Calculated properties

Task: estimate the r2SCAN+rVV10 result for the band of the wag of CH2 bonded to C and N (mixed with the umbrella of CH3 bonded to C; 2 modes per cell) at the reacting site after the step O-H* + SiMe3(NEt2) → O-SiMe2(NEt2)* + CH4 on amorphous SiO2 with 4.1 OH per nm² (1.5 nm² cell) (remark: not checked against measurements; one small patch, and a learned potential made the glass; the product may have lower forms).
Answer: infrared intensity (per cell, field normal to the surface) 6.3 km/mol

Task: estimate the r2SCAN+rVV10 result for the band of the symmetric Si-H stretch of SiH2 bonded to C and Si (one mode per cell) at the reacting site after the step SiH3CH3(g) → SiH2CH3* + H* (at an adatom and the nearest rest atom (bare Si and bare Si)) on 2×2 adatom structure of clean Si(111) (1.5 nm² cell) (remark: not checked against measurements; the product may have lower forms).
Answer: infrared intensity (per cell, field normal to the surface) 7.1 km/mol